Relaxed structures from a DFT study of these cases:
- the reaction Co* + THF(g) → Co(THF)* at the added Co atom (originally bonded to 4 Cl) on CoCl2(10-14) with one added CoCl2 unit
- the reaction Co(THF)* + 2 Cl* → CoCl2(THF)(g) at the added Co atom (originally bonded to 4 Cl) on CoCl2(10-14) with one added CoCl2 unit
- the reaction Co* + 2 Cl* → CoCl2(g) at the added Co atom (originally bonded to 4 Cl) on CoCl2(10-14) with one added CoCl2 unit
- the reaction Co* + 2 Cl* + THF(g) → CoCl2(THF)(g) at the added Co atom (originally bonded to 4 Cl) on CoCl2(10-14) with one added CoCl2 unit
- the etch reaction CoCl2(s) + THF(g) → CoCl2(THF)(g) of bulk CoCl2 (R-3m)
- the added Co atom (originally bonded to 4 Cl) carrying 1 THF on CoCl2(10-14) with one added CoCl2 unit

They can include metastable forms and reference structures, such as a clean host or a free molecule. Learned potentials proposed many of the starting structures, and made any amorphous part.

A slab (C4Cl50Co25H8O, net moment 75 μB), relaxed in r2SCAN+rVV10 with the first 18 atoms held:
88
Lattice="12.6963 0 0 4.9352 11.6979 0 0 0 30" pbc="T T F"
Cl 12.586 0.162 6.004
Cl 2.826 2.115 6
Cl 5.766 4.064 6.002
Cl 8.706 6.013 6.003
Cl 11.646 7.96 6.004
Cl 14.584 9.909 6.005
Cl 7.898 0.851 6.411
Cl 10.836 2.801 6.411
Cl 13.774 4.753 6.413
Cl 4.016 6.702 6.414
Cl 6.955 8.65 6.414
Cl 9.894 10.598 6.411
Co 10.335 0.365 6.519
Co 13.272 2.317 6.518
Co 3.514 4.268 6.518
Co 6.454 6.216 6.52
Co 9.395 8.165 6.52
Co 12.332 10.114 6.519
Co 7.791 1.011 8.819
Co 10.73 2.955 8.82
Co 13.671 4.92 8.825
Co 3.911 6.863 8.843
Co 6.842 8.809 8.828
Co 9.787 10.761 8.814
Cl 10.195 0.572 8.856
Cl 5.406 1.416 8.866
Cl 13.136 2.533 8.853
Cl 8.348 3.362 8.873
Cl 3.375 4.484 8.857
Cl 11.287 5.309 8.866
Cl 6.31 6.426 8.859
Cl 14.232 7.275 8.899
Cl 9.248 8.376 8.852
Cl 4.462 9.205 8.914
Cl 12.194 10.325 8.856
Cl 7.404 11.156 8.869
Cl 7.723 1.106 11.255
Co 5.341 1.514 11.309
Cl 2.944 1.944 11.292
Cl 10.669 3.047 11.261
Co 8.284 3.445 11.322
Cl 5.883 3.892 11.322
Cl 13.604 5.011 11.271
Co 11.221 5.387 11.305
Cl 8.814 5.827 11.295
Cl 3.844 6.951 11.309
Co 14.154 7.372 11.344
Cl 11.733 7.773 11.261
Cl 6.8 8.896 11.279
Cl 9.725 10.854 11.252
Co 7.353 11.253 11.315
Cl 4.972 11.687 11.288
Co 4.419 9.303 11.379
Cl 14.736 9.72 11.452
Co 12.543 0.213 13.612
Co 2.816 2.143 13.631
Co 8.675 5.983 13.632
Co 11.59 7.987 13.581
Cl 5.244 1.637 13.723
Cl 8.193 3.574 13.738
Co 5.764 4.051 13.675
Cl 11.103 5.535 13.722
Cl 7.275 11.411 13.733
Cl 13.941 7.494 13.767
Cl 4.394 9.493 13.811
Cl 12.169 10.285 13.793
Co 14.661 9.876 13.923
Cl 10.296 0.471 13.963
Cl 13.272 2.339 14.176
Cl 3.513 4.283 14.18
Cl 6.451 6.214 14.201
Cl 9.368 8.164 14.151
H 9.294 10.561 15.859
Co 12.445 10.824 16.053
Cl 14.412 9.737 16.291
Cl 7.285 1.157 16.728
O 10.945 9.766 16.825
H 8.367 8.592 16.876
C 9.604 10.355 16.884
H 11.002 7.703 16.994
H 9.689 11.29 17.442
C 8.763 9.313 17.593
C 11.016 8.574 17.658
H 7.928 9.764 18.128
H 11.96 8.605 18.2
C 9.776 8.645 18.526
H 9.459 7.659 18.864
H 9.963 9.27 19.402

A slab (C4Cl50Co25H8O, net moment 75 μB), relaxed in r2SCAN+rVV10 with the first 18 atoms held:
88
Lattice="12.6963 0 0 4.9352 11.6979 0 0 0 30" pbc="T T F"
Cl 12.586 0.162 6.004
Cl 2.826 2.115 6
Cl 5.766 4.064 6.002
Cl 8.706 6.013 6.003
Cl 11.646 7.96 6.004
Cl 14.584 9.909 6.005
Cl 7.898 0.851 6.411
Cl 10.836 2.801 6.411
Cl 13.774 4.753 6.413
Cl 4.016 6.702 6.414
Cl 6.955 8.65 6.414
Cl 9.894 10.598 6.411
Co 10.335 0.365 6.519
Co 13.272 2.317 6.518
Co 3.514 4.268 6.518
Co 6.454 6.216 6.52
Co 9.395 8.165 6.52
Co 12.332 10.114 6.519
Co 7.795 1.002 8.824
Co 10.729 2.959 8.819
Co 13.667 4.918 8.819
Co 3.907 6.869 8.834
Co 6.843 8.815 8.828
Co 9.793 10.753 8.824
Cl 10.196 0.57 8.857
Cl 5.414 1.405 8.871
Cl 13.133 2.534 8.852
Cl 8.347 3.355 8.865
Cl 3.371 4.49 8.854
Cl 11.286 5.319 8.872
Cl 6.306 6.434 8.857
Cl 14.217 7.284 8.87
Cl 9.254 8.374 8.856
Cl 4.454 9.214 8.911
Cl 12.199 10.316 8.86
Cl 7.41 11.158 8.871
Cl 0.031 0.001 11.277
Cl 7.731 1.103 11.267
Co 5.353 1.502 11.319
Cl 2.958 1.95 11.287
Cl 10.663 3.05 11.257
Co 8.28 3.447 11.31
Cl 5.881 3.887 11.285
Cl 13.609 5.016 11.256
Co 11.215 5.398 11.311
Cl 8.808 5.83 11.264
Cl 3.825 6.955 11.287
Co 14.134 7.389 11.273
Cl 6.798 8.904 11.272
Cl 9.732 10.852 11.267
Co 7.357 11.26 11.32
Cl 11.76 7.765 11.402
Co 4.417 9.315 11.374
Cl 14.711 9.693 11.51
Co 12.553 0.242 13.608
Co 2.797 2.152 13.626
Co 5.703 4.085 13.622
Co 8.595 6.02 13.587
Cl 5.25 1.665 13.738
Cl 8.151 3.612 13.734
Cl 11.048 5.487 13.718
Cl 7.268 11.443 13.73
Cl 14.039 7.275 13.844
Co 11.587 7.901 13.804
Cl 4.406 9.527 13.77
Cl 10.314 0.516 14.028
Co 14.622 9.957 13.963
Cl 12.276 10.117 13.981
Cl 13.252 2.382 14.146
Cl 6.364 6.246 14.129
Cl 9.28 8.158 14.141
Cl 3.47 4.299 14.156
Co 13.933 7.518 16.159
O 11.848 7.709 16.168
Cl 14.849 9.554 16.306
H 10.193 6.488 16.361
H 11.773 5.676 16.567
H 10.361 9.06 16.675
H 12.027 9.708 16.689
C 11.183 6.554 16.813
C 11.396 8.869 16.965
Cl 14.504 5.983 17.54
C 11.125 6.891 18.303
C 11.537 8.375 18.385
H 10.115 6.735 18.68
H 12.577 8.464 18.706
H 11.811 6.264 18.87
H 10.918 8.949 19.074

A slab (C4Cl50Co25H8O, net moment 75 μB), relaxed in r2SCAN+rVV10 with the first 18 atoms held:
88
Lattice="12.6963 0 0 4.9352 11.6979 0 0 0 30" pbc="T T F"
Cl 12.586 0.162 6.004
Cl 2.826 2.115 6
Cl 5.766 4.064 6.002
Cl 8.706 6.013 6.003
Cl 11.646 7.96 6.004
Cl 14.584 9.909 6.005
Cl 7.898 0.851 6.411
Cl 10.836 2.801 6.411
Cl 13.774 4.753 6.413
Cl 4.016 6.702 6.414
Cl 6.955 8.65 6.414
Cl 9.894 10.598 6.411
Co 10.335 0.365 6.519
Co 13.272 2.317 6.518
Co 3.514 4.268 6.518
Co 6.454 6.216 6.52
Co 9.395 8.165 6.52
Co 12.332 10.114 6.519
Co 7.793 1.01 8.818
Co 10.732 2.961 8.814
Co 13.672 4.918 8.829
Co 3.907 6.862 8.845
Co 6.839 8.81 8.826
Co 9.793 10.756 8.819
Cl 10.197 0.574 8.856
Cl 5.411 1.412 8.869
Cl 13.137 2.532 8.852
Cl 8.349 3.365 8.864
Cl 3.377 4.482 8.858
Cl 11.291 5.311 8.871
Cl 6.307 6.429 8.859
Cl 14.232 7.266 8.916
Cl 9.247 8.375 8.854
Cl 4.452 9.209 8.903
Cl 12.198 10.323 8.855
Cl 7.406 11.157 8.867
Cl 0.027 0.003 11.279
Cl 7.732 1.11 11.253
Co 5.356 1.504 11.314
Cl 2.956 1.938 11.29
Cl 10.669 3.053 11.254
Co 8.283 3.461 11.304
Cl 5.885 3.892 11.319
Cl 13.608 4.992 11.282
Co 11.222 5.394 11.317
Cl 8.814 5.837 11.297
Cl 3.852 6.955 11.313
Cl 11.745 7.757 11.287
Cl 6.781 8.903 11.274
Cl 9.734 10.848 11.256
Co 7.361 11.248 11.307
Co 14.158 7.345 11.381
Co 4.392 9.317 11.352
Cl 14.701 9.698 11.457
Co 12.616 0.211 13.609
Co 2.881 2.13 13.63
Co 8.7 6.044 13.635
Co 11.623 8.04 13.607
Cl 5.274 1.637 13.725
Cl 8.209 3.59 13.721
Co 5.781 4.059 13.672
Cl 11.107 5.531 13.737
Cl 7.286 11.402 13.718
Cl 10.264 0.593 13.822
Cl 13.988 7.446 13.818
Cl 4.358 9.554 13.779
Co 14.59 9.833 13.931
Cl 12.255 10.212 13.938
Cl 13.312 2.332 14.158
Cl 3.528 4.279 14.183
Cl 6.463 6.213 14.207
Cl 9.387 8.183 14.187
H 10.655 3.092 15.351
Co 9.445 0.557 16.018
Cl 14.771 10.049 16.301
C 10.885 3.117 16.414
H 11.924 3.427 16.55
Cl 7.512 1.329 16.582
H 8.929 3.93 16.802
O 10.777 1.749 16.913
C 9.915 3.918 17.266
H 10.258 4.945 17.387
C 10.676 1.878 18.359
C 9.858 3.146 18.607
H 10.217 0.962 18.729
H 11.695 1.958 18.743
H 8.827 2.897 18.852
H 10.282 3.719 19.43

A slab (C4Cl50Co25H8O, net moment 75 μB), relaxed in r2SCAN+rVV10 with the first 18 atoms held:
88
Lattice="12.6963 0 0 4.9352 11.6979 0 0 0 30" pbc="T T F"
Cl 12.586 0.162 6.004
Cl 2.826 2.115 6
Cl 5.766 4.064 6.002
Cl 8.706 6.013 6.003
Cl 11.646 7.96 6.004
Cl 14.584 9.909 6.005
Cl 7.898 0.851 6.411
Cl 10.836 2.801 6.411
Cl 13.774 4.753 6.413
Cl 4.016 6.702 6.414
Cl 6.955 8.65 6.414
Cl 9.894 10.598 6.411
Co 10.335 0.365 6.519
Co 13.272 2.317 6.518
Co 3.514 4.268 6.518
Co 6.454 6.216 6.52
Co 9.395 8.165 6.52
Co 12.332 10.114 6.519
Co 7.795 0.999 8.822
Co 10.732 2.956 8.818
Co 13.667 4.922 8.826
Co 3.904 6.87 8.835
Co 6.844 8.814 8.824
Co 9.795 10.753 8.822
Cl 10.197 0.569 8.856
Cl 5.413 1.406 8.872
Cl 13.135 2.534 8.852
Cl 8.347 3.35 8.867
Cl 3.37 4.489 8.856
Cl 11.286 5.316 8.872
Cl 6.308 6.431 8.855
Cl 14.216 7.281 8.896
Cl 9.255 8.374 8.855
Cl 4.458 9.215 8.897
Cl 12.199 10.315 8.859
Cl 7.415 11.16 8.871
Cl 0.041 0 11.278
Cl 7.727 1.096 11.268
Co 5.35 1.506 11.317
Cl 2.957 1.948 11.298
Cl 10.666 3.044 11.257
Co 8.282 3.436 11.31
Cl 5.878 3.886 11.293
Cl 13.6 5.008 11.269
Co 11.215 5.393 11.31
Cl 8.809 5.814 11.259
Cl 3.844 6.96 11.283
Co 14.146 7.387 11.33
Cl 6.798 8.902 11.265
Cl 9.737 10.853 11.267
Co 7.362 11.254 11.319
Cl 11.736 7.76 11.396
Co 4.413 9.318 11.352
Cl 14.725 9.736 11.468
Co 12.561 0.212 13.606
Co 2.804 2.13 13.639
Co 5.712 4.072 13.632
Co 8.606 6.017 13.574
Cl 5.253 1.658 13.741
Cl 8.156 3.601 13.731
Cl 11.056 5.457 13.749
Cl 14.051 7.452 13.737
Cl 7.274 11.425 13.731
Co 11.624 7.824 13.803
Cl 4.433 9.486 13.774
Co 14.713 9.856 13.944
Cl 10.311 0.455 13.981
Cl 9.309 8.171 14.012
Cl 12.198 10.161 14.033
Cl 6.383 6.231 14.148
Cl 13.256 2.351 14.173
Cl 3.47 4.286 14.171
H 12.712 5.792 15.991
O 11.845 7.672 16.151
Co 12.445 9.697 16.278
Cl 14.695 9.679 16.325
H 10.166 6.49 16.434
H 13.811 7.104 16.484
C 12.829 6.666 16.631
H 9.959 8.23 16.806
C 10.613 7.369 16.906
Cl 11.234 10.696 17.736
C 12.462 6.387 18.088
H 12.384 5.312 18.248
C 11.109 7.094 18.305
H 13.22 6.774 18.767
H 11.242 8.039 18.832
H 10.401 6.483 18.862
